Formula & Space group & Functional & Result \\
\hline
Co9 Ti2 Y1 & R3̄m, rhombohedral & DFT (r2SCAN) & occupation n_4d per Y atom 2.5; DOS-weighted average of E − EF over occupied Y 4d states -2.93 eV; occupation n_3d per Ti atom 2.9; DOS-weighted average of E − EF over occupied Ti 3d states -2.19 eV; occupation n_3d per Co atom 7.8; DOS-weighted average of E − EF over occupied Co 3d states -2.83 eV \\
C8H22I4N2Pb & P21/c & r2SCAN+rVV10 & occupation n_6p per Pb atom 1.6; occupied Pb 6p band center relative to the valence band maximum -3.18 eV; occupation n_2p per C atom 3.1; occupied C 2p band center relative to the valence band maximum -5.08 eV; occupation n_5p per I atom 5.5; occupied I 5p band center relative to the valence band maximum -1.28 eV \\